Calculated properties

Within r2SCAN, a Zn atom (bonded to 3 O and 1 H; to 4 O without the defect; 1.77 Å from the defect) at an O vacancy with one H 2.9 Å away (charge -1; as H on metal; the missing O was bonded to 4 Zn; the metals nearest to the vacant site are Zn at 1.5 Å, Zn at 1.6 Å, Zn at 1.8 Å, Zn at 2.3 Å and Zn at 3.2 Å) in amorphous indium zinc oxide with an atomic In:Zn ratio of 1:2 (remark: such values missed their lab check; a learned potential made the glass; it may ionize in a larger cell; metals trap two of the electrons, and in HSE06 such forms are almost never as stable as charge +1) is found to have a quadrupole coupling C_Q of ⁶⁷Zn of 11.8 MHz and a field-gradient asymmetry η of 0.32.